indium gallium oxide (amorphous, 1 In per 5 Ga), Ga atom (bonded to 4 O; to 5 O without the defect; 2.19 Å from the defect) at an O vacancy with one H 2.8 Å away (charge -1; as H on metal; the missing O was bonded to 3 Ga; the metals nearest to the vacant site are Ga at 1.5 Å, Ga at 1.7 Å, Ga at 2.2 Å, Ga at 3.2 Å and Ga at 3.3 Å) | HSE06 on r2SCAN geometries (remark: such values missed their lab check; a learned potential made the glass; metals trap two of the electrons, and in HSE06 such forms are almost never as stable as charge +1) | ⁷¹Ga C_Q: 24.0 MHz
amorphous In-Ga-Zn oxide (In:Ga:Zn = 1:4:1), Ga atom (bonded to 4 O; 3.23 Å from the defect) at interstitial H (charge +1; as a hydroxyl; nearest metals Zn at 2.5 Å, Ga at 2.5 Å, Ga at 2.6 Å, Zn at 2.6 Å and Ga at 2.7 Å) | r²SCAN (remark: such values missed their lab check; a learned potential made the glass; the sign means little, as η is near 1) | ⁷¹Ga C_Q: 8.4 MHz | asymmetry parameter η of the electric field gradient tensor: 0.95
gallium zinc oxide (amorphous, 1 Ga per 1 Zn), Ga atom (bonded to 4 O at 1.79 to 1.96 Å), defect-free, melt-quenched sample 3 | r²SCAN (remark: such values missed their lab check; a learned potential made the glass) | ⁷¹Ga C_Q: 22.9 MHz | asymmetry parameter η of the electric field gradient tensor: 0.82
amorphous In-Ga-Zn oxide (In:Ga:Zn = 1:3:6), Ga atom (bonded to 4 O; to 5 O without the defect; 3.38 Å from the defect) at an O vacancy (charge +2; the missing O was bonded to 1 Ga and 2 Zn; nearest metals Zn at 2.3 Å, Zn at 2.4 Å, Zn at 2.9 Å, Ga at 3.0 Å and Ga at 3.1 Å) | r²SCAN (remark: such values missed their lab check; a learned potential made the glass; includes a lasting rearrangement of the glass; the sign means little, as η is near 1) | ⁷¹Ga C_Q: -21.9 MHz | asymmetry parameter η of the electric field gradient tensor: 0.93
gallium zinc oxide (amorphous, 2 Ga per 1 Zn), Ga atom (bonded to 4 O; 3.90 Å from the defect) at interstitial H (charge -1; as H on metal; nearest metals Ga at 1.5 Å, Ga at 3.3 Å, Zn at 3.3 Å, Ga at 3.3 Å and Ga at 3.4 Å) | LAK on r2SCAN geometries (remark: such values missed their lab check; a learned potential made the glass; usually not the lowest form at this charge; includes a lasting rearrangement of the glass) | ⁷¹Ga C_Q: 19.4 MHz
amorphous Ga-Zn oxide (Ga:Zn = 5:1), Ga atom (bonded to 5 O; 2.74 Å from the defect) at an O vacancy holding one H (charge +1; as H on metal; the missing O was bonded to 3 Ga; nearest metals Ga at 1.7 Å, Ga at 2.7 Å, Ga at 2.8 Å, Ga at 3.1 Å and Ga at 3.4 Å) | r²SCAN (remark: such values missed their lab check; a learned potential made the glass; the sign means little, as η is near 1) | ⁷¹Ga C_Q: 31.4 MHz | asymmetry parameter η of the electric field gradient tensor: 0.94
indium gallium oxide (amorphous, 1 In per 2 Ga), Ga atom (bonded to 4 O at 1.82 to 1.88 Å) (the lower in coupling of 2 such), defect-free, melt-quenched sample 5 | r²SCAN (remark: such values missed their lab check; a learned potential made the glass) | ⁷¹Ga C_Q: -13.6 MHz | asymmetry parameter η of the electric field gradient tensor: 0.60
amorphous Ga2O3, Ga atom (bonded to 4 O at 1.83 to 1.91 Å) (the lower in coupling of 2 such), defect-free, quenched sample 6 | r²SCAN (remark: such values missed their lab check; a learned potential made the glass) | ⁷¹Ga C_Q: 24.2 MHz | asymmetry parameter η of the electric field gradient tensor: 0.78
non-crystalline In–Ga–Zn oxide with [In]:[Ga]:[Zn] = 1:2:1, Ga atom (bonded to 4 O; 3.48 Å from the defect) at an O vacancy (charge 0; the missing O was bonded to 1 In and 2 Ga; nearest metals Ga at 1.4 Å, Ga at 1.5 Å, In at 3.3 Å, In at 3.4 Å and Ga at 3.5 Å) | HSE06 on r2SCAN geometries (remark: such values missed their lab check; a learned potential made the glass; includes a lasting rearrangement of the glass) | ⁷¹Ga C_Q: -15.1 MHz
non-crystalline In–Ga–Zn oxide with [In]:[Ga]:[Zn] = 2:3:1, Ga atom (bonded to 4 O at 1.84 to 1.87 Å) (the lower in coupling of 2 such), defect-free, melt-quenched sample 5 | HSE06 on r2SCAN geometries (remark: such values missed their lab check; a learned potential made the glass) | ⁷¹Ga C_Q: -12.8 MHz
indium gallium oxide (amorphous, 2 In per 1 Ga), Ga atom (bonded to 5 O; 2.62 Å from the defect) at interstitial H (charge -1; as H on metal; nearest metals In at 1.9 Å, In at 1.9 Å, Ga at 2.6 Å, In at 3.2 Å and Ga at 3.3 Å) | HSE06 on r2SCAN geometries (remark: such values missed their lab check; a learned potential made the glass; usually not the lowest form at this charge; includes a lasting rearrangement of the glass) | ⁷¹Ga C_Q: -19.7 MHz